Simulation summary

| Compound | System | Functional | Remark | Result |
|---|---|---|---|---|
| F-43m BAs host with silicon incorporated at 1.56% of the boron lattice positions (5.7×10²⁰ cm⁻³) | periodic dopants in charge state q = 0, undoped lattice parameters from r2SCAN, w/o SOC | LAK on r²SCAN geometries | not checked against measurements | E(lowest split CBM level, doped) − E_CBM(undoped) -0.077 eV; spectral weight of the lowest level of the split conduction band edge 90 %; doping-induced energy shift of the second level from the bottom of the split CB edge manifold -0.028 eV; CB-edge spectral weight in the 2nd-lowest split level 9 % |
| F-43m AlP host with tellurium incorporated at 1.56% of the phosphorus lattice positions (3.8×10²⁰ cm⁻³) | periodic dopants in charge state q = 0, undoped lattice parameters from r2SCAN, w/o SOC | HSE06 on r²SCAN geometries | not checked against measurements | E(lowest split CBM level, doped) − E_CBM(undoped) -0.143 eV; spectral weight of the lowest level of the split conduction band edge 33 %; doping-induced energy shift of the second level from the bottom of the split CB edge manifold -0.007 eV; CB-edge spectral weight in the 2nd-lowest split level 67 % |
| hexagonal 2H-MoS2 (P63/mmc) with Mo sites 4.17% occupied by Sn (7.7×10²⁰ dopants/cm³) | bulk, neutral dopants in a periodic supercell, pristine r2SCAN+rVV10 lattice constants, C2v site symmetry, SOC neglected | r²SCAN on r²SCAN+rVV10 geometries | not checked against measurements; another form is close in energy, and other methods may prefer it; its carriers are neither clearly free nor bound | doping-induced shift of the lowest sublevel of the split conduction band edge (majority spin) -0.297 eV; spectral weight of the lowest sublevel of the split conduction band edge (majority spin) 11 %; energy shift upon doping of the second-lowest majority-spin level of the split conduction band minimum -0.145 eV; spectral weight of level 2 (second-lowest in energy) of the split conduction band edge, majority spin 13 %; shift upon doping of the third-lowest split CB-edge level, spin-majority -0.086 eV; majority-spin weight of the third-lowest level split from the CBM 11 % |
| SnO2 (P42/mnm) with Se on 4.17% of the Sn sites (1.1×10²¹ cm⁻³) | periodic array of neutral dopants, at the undoped r2SCAN lattice, no spin-orbit coupling | HSE06 on r²SCAN geometries | not checked against measurements; the conduction band edge is ill-defined | E(lowest split CBM level, doped) − E_CBM(undoped) -2.123 eV; spectral weight of the lowest level of the split conduction band edge 23 %; doping-induced energy shift of the second level from the bottom of the split CB edge manifold 0.461 eV; CB-edge spectral weight in the 2nd-lowest split level 75 % |
| AlN (space group P63mc) doped with 1.3×10²¹ cm⁻³ Bi (2.78% of the N sublattice) | periodic dopants in charge state q = 0, undoped lattice parameters from r2SCAN, w/o SOC | HSE06 on r²SCAN geometries | not checked against measurements | E(lowest split CBM level, doped) − E_CBM(undoped) -0.122 eV; spectral weight of the lowest level of the split conduction band edge 84 %; doping-induced energy shift of the second level from the bottom of the split CB edge manifold 1.314 eV; CB-edge spectral weight in the 2nd-lowest split level 7 % |
| molybdenum-doped cubic SrTiO3 (space group Pm-3m), 12.5% Ti-site substitution, 2.1×10²¹ cm⁻³ | periodic dopants in charge state q = 0, undoped lattice parameters from r2SCAN, w/o SOC | r2SCAN | not checked against measurements; its carriers are neither clearly free nor bound; the conduction band edge is ill-defined | doping-induced shift of the lowest sublevel of the split conduction band edge (majority spin) -0.749 eV; spectral weight of the lowest sublevel of the split conduction band edge (majority spin) 52 %; energy shift upon doping of the second-lowest majority-spin level of the split conduction band minimum 0.105 eV; spectral weight of level 2 (second-lowest in energy) of the split conduction band edge, majority spin 42 % |
| hexagonal 2H-MoS2 (P63/mmc) with S sites 2.08% occupied by Br (7.7×10²⁰ dopants/cm³) | bulk van der Waals crystal, ordered neutral dopants, lattice fixed at undoped-host r2SCAN+rVV10 values, 3m site, without spin-orbit coupling | r²SCAN on r²SCAN+rVV10 geometries | not checked against measurements; another form is close in energy, and other methods may prefer it; its carriers are neither clearly free nor bound | doping-induced shift of the lowest sublevel of the split conduction band edge (majority spin) -0.278 eV; spectral weight of the lowest sublevel of the split conduction band edge (majority spin) 21 %; energy shift upon doping of the second-lowest majority-spin level of the split conduction band minimum -0.088 eV; spectral weight of level 2 (second-lowest in energy) of the split conduction band edge, majority spin 16 %; shift upon doping of the third-lowest split CB-edge level, spin-majority -0.042 eV; majority-spin weight of the third-lowest level split from the CBM 29 % |
| P-4m2 Si3Ge with 7.5×10²⁰ O atoms/cm³ occupying 2.08% of the Si positions | long-range-ordered alloy, q = 0 dopant with periodic images, nearest neighbors 2 Si and 2 Ge, r2SCAN lattice of the undoped host, site point group mm2, no SOC | LAK on r²SCAN geometries | not checked against measurements; the conduction band edge is ill-defined | E(lowest split CBM level, doped) − E_CBM(undoped) -0.257 eV; spectral weight of the lowest level of the split conduction band edge 25 %; doping-induced energy shift of the second level from the bottom of the split CB edge manifold 0.270 eV; CB-edge spectral weight in the 2nd-lowest split level 61 % |
| α-Ga2O3:Sb (R-3c) with Sb_Ga on 6.25% of Ga sites, 2.6×10²¹ cm⁻³ | periodic dopants in charge state q = 0, undoped lattice parameters from r2SCAN, w/o SOC | HSE06 on r²SCAN geometries | not checked against measurements; the conduction band edge is ill-defined | E(lowest split CBM level, doped) − E_CBM(undoped) -2.124 eV; spectral weight of the lowest level of the split conduction band edge 38 %; doping-induced energy shift of the second level from the bottom of the split CB edge manifold 0.699 eV; CB-edge spectral weight in the 2nd-lowest split level 60 % |